r2SCAN+rVV10 gives a shorted capacitor of wurtzite Al0.67Sc0.33N (0001) on Ti-ended TiN(111) and under Ru(0001) (8 cation planes thick, ordered alloy with zigzag chains of the rarer cation, rock-salt TiN and hcp Ru strained to fit the film, abrupt single-domain model, polarized away from the top interface, at the interface that the polarization points away from) (remark: not checked against measurements; the bottom electrode is strained by up to 5.6%) an areal density of contacts from the film's N to the electrode's Ru of 14.5 per nm², a shortest length of contacts from the film's N to the electrode's Ru of 2.08 Å, a mean length of contacts from the film's N to the electrode's Ru of 2.21 Å, an areal density of contacts from the film's Sc to the electrode's Ru of 14.5 per nm², a shortest length of contacts from the film's Sc to the electrode's Ru of 2.68 Å and a mean length of contacts from the film's Sc to the electrode's Ru of 3.21 Å.